Computed values

compound, space group, system, method, remark, result
orthorhombic Na2PdSe2, Cmc2_1, "substitutional Cl impurity at the Se site (site 2 of 2), 12.5% Cl", DFT-r2SCAN, -, calculated largest gap near E_F 0.280 eV; calculated HOMO-LUMO energy gap ΔE_HL 0.000 eV
hexagonal YH3O3, -, "(0001) surface, 5.2 Å film", DFT-PBEsol, -, electron affinity χ 1.66 eV
tetragonal GaAl2P2Sb, I-4m2, "substitutional Zn impurity at the Al site, 1 in 10", rVV10, doubtful, cell spin magnetic moment 0.249 μB; maximum local spin moment 0.027 μB
monoclinic Zr3Nb2N5, C2/m, "(100) surface, 18.4 Å film", DFT-HSE06, -, calculated electronic band gap 0.00 eV
Na2MgAlF7 weberite, -, -, DD-RSH-CAM, -, calculated largest gap near E_F 14.26 eV; calculated HOMO-LUMO energy gap ΔE_HL 14.26 eV
hexagonal La2Se2HF, P-6m2, "neutral La vacancy (next to 3 F), 24-atom cell", DFT-PBEsol, "doubtful: the moment doesn't fit the electron count, so bands are partly filled on this k-mesh", cell spin magnetic moment 0.554 μB; maximum local spin moment 0.053 μB
tetragonal NaAg2Cl3, I4/mmm, "(100) surface, 5.8 Å film", DFT-HSE06, -, calculated E_g^dir 2.957 eV
tetragonal Mg4YPt5, P4/mmm, "(101) surface, 9.8 Å film", DFT-r2SCAN, -, mean NN distance 2.670 angstrom; height difference between the highest and lowest nuclei in the film 8.775 angstrom; minimum atomic pair distance r_min 2.564 angstrom
tetragonal WPt6Ni, P4/mmm, -, TASK, -, calculated electronic band gap 0.00 eV
monoclinic CuTe2Se2, C2/c, -, DFT (LDA), doubtful: it includes the strain energy of another functional's geometry, E_form 0.07 eV per atom
tetragonal K2HgSiTe4, I-42m, "substitutional Al impurity at the Hg site, 1 in 4", r2SCAN+SOC, -, ΔE_sub -0.24 eV
monoclinic Na2CdSnO4, P2/m, "neutral Na on the Sn site, 32-atom cell, from the pure elements", r2SCAN+D3(BJ), -, energy of formation 5.42 eV
hexagonal Pd6InBi2, P-62m, "(10-10) surface, 19.5 Å film", DFT-r2SCAN, -, vacuum work function 4.34 eV
orthorhombic Ni2SnAs, Pmmn, "(001) surface, 6.5 Å film", DFT-PBEsol, -, surface energy σ 1.14 J m⁻²
monoclinic GaAl3P2Sb2, Cm, "substitutional Ge impurity at the P site (next to 2 Al and 2 Ga), 1 in 12", DFT-HSE06, -, calculated largest gap near E_F 1.192 eV; calculated HOMO-LUMO energy gap ΔE_HL 0.000 eV
monoclinic ScFe6Ga6, C2/m, "substitutional Si impurity at the Ga site (site 2 of 3), 1 in 12", DFT-PBEsol, doubtful: it relaxed to a cell whose proportions differ from the given one's by over 8%, density of states N(E) averaged over approximately E_F ± 0.4 eV 0.581 states/eV per atom; spin polarization near the Fermi level -26.72 %; cell spin magnetic moment 20.05 μB; maximum local spin moment 1.833 μB
Cs2HgF6, Fm-3m, "(110) surface, 9.6 Å film", DFT-PBEsol, -, vacuum work function 7.25 eV
CdI2-type HfS2, -, "substitutional Mg impurity at the Hf site, 1 in 9", DFT-HSE06, doubtful: it includes the strain energy of another functional's geometry, ΔE_sub 5.10 eV
hexagonal Ba2Ag2AsSb, P-6m2, "(11-20) surface, 4.7 Å film", DFT-r2SCAN, -, calculated electronic band gap 1.05 eV
Ti3Ir2Si3, Cmcm, -, DFT-PBEsol, -, density of states N(E) averaged over approximately E_F ± 0.4 eV 0.656 states/eV per atom
211 MAX phase Nb2AlC, -, "substitutional Re impurity at the Al site, 1 in 8", DFT-PBEsol, doubtful, ΔE_sub 2.12 eV
hexagonal Ta2WVS8, P-6m2, "substitutional Nb impurity at the Ta site, 1 in 6", r2SCAN+D3(BJ), -, density of states N(E) averaged over approximately E_F ± 0.4 eV 0.303 states/eV per atom; maximum local spin moment 1.003 μB
Zr2CrTiMn2, Cmcm, -, PET-OMat-S (machine-learned potential), -, cell volume per atom 15.6 A^3/atom
cubic TiPdNiGa, F-43m, "(110) surface, 6.4 Å film", vdW-DF-cx, -, vacuum work function 4.35 eV